Computed values

With DFT-r2SCAN, we obtain for BaSrPtGa (space group R3m, No. 160) (at 2 GPa) (remark: without LO-TO splitting) an ω_max(Γ) of 192 cm⁻¹. With DFT-r2SCAN, we obtain for SrAgF4 (space group I4/mcm, No. 140) (remark: without LO-TO splitting) an ω_max(Γ) of 431 cm⁻¹. With DFT-PBEsol, we obtain for Ba2Sn (space group I4/mmm, No. 139) (remark: without LO-TO splitting) an ω_max(Γ) of 94 cm⁻¹. Calculations on TiNi4Ga (space group F-43m, No. 216) with PET-OMat-S (machine-learned potential) (remark: without LO-TO splitting) yield an ω_max(Γ) of 419 cm⁻¹. Calculations on MgBiSbF12 (space group P1) (+1.5% biaxial strain in the (001) plane) with rVV10 (remark: without LO-TO splitting) yield an ω_max(Γ) of 636 cm⁻¹. With EAM (force field), we obtain for ZrNi6Al (space group P4/mmm) (+3% biaxial strain in the (110) plane) (remark: without LO-TO splitting) an ω_max(Γ) of 323 cm⁻¹. Calculations on Sc2ZnAl3 (space group R-3m) (-0.75% biaxial strain in the (0001) plane) with DFT-r2SCAN (remark: without LO-TO splitting) yield an ω_max(Γ) of 466 cm⁻¹. With DFT-PBEsol, we obtain for SrHfO3 (space group Cmcm) (remark: without LO-TO splitting) an ω_max(Γ) of 731 cm⁻¹. Calculations on La2GaFeO6 (space group R-3, No. 148) with DFT-r2SCAN (remark: not the ground state; without LO-TO splitting) yield an ω_max(Γ) of 701 cm⁻¹. With DFT-r2SCAN, we obtain for ordered K2PtSTe0.5Se0.5 (space group Cm, No. 8) (remark: without LO-TO splitting) an ω_max(Γ) of 309 cm⁻¹. Calculations on HfPdCuIn (space group F-43m, No. 216) (+4.5% biaxial strain in the (110) plane) with DFT-r2SCAN (remark: without LO-TO splitting) yield an ω_max(Γ) of 170 cm⁻¹. Calculations on LuWO4 (space group P2/c) (at 15 GPa) with DFT-r2SCAN (remark: without LO-TO splitting) yield an ω_max(Γ) of 893 cm⁻¹. Calculations on Ca3AlO (space group Pm-3m, No. 221) (-1% uniaxial strain along [110]) with MACE-MPA-0 (machine-learned potential) (remark: without LO-TO splitting) yield an ω_max(Γ) of 266 cm⁻¹. With PET-OMAD-S (machine-learned potential), we obtain for InHCl (space group I4/mmm, No. 139) (at 4 GPa) (remark: without LO-TO splitting) an ω_max(Γ) of 4017 cm⁻¹. With DFT-PBEsol, we obtain for ordered Ge0.5Si0.5C (space group R3m, No. 160) (remark: without LO-TO splitting) an ω_max(Γ) of 927 cm⁻¹. With DFT-r2SCAN, we obtain for MgCd2SeSTe (space group Cm, No. 8) (+1% biaxial strain in the (001) plane) (remark: without LO-TO splitting) an ω_max(Γ) of 326 cm⁻¹.